First-principles data

r2SCAN+SOC gives LaScGa2 (space group P4/mmm, #123) an electronic DOS in a window of about ±0.4 eV centered on the Fermi energy of 0.579 states/eV per atom.